First-principles data

With r2SCAN+U+rVV10, we obtain for WTlH₂Cl₈ (P1̄) a shortest H–Cl bond length of 1.31 Å, a shortest W–Cl bond length of 2.29 Å and a shortest Tl–Cl bond length of 3.43 Å.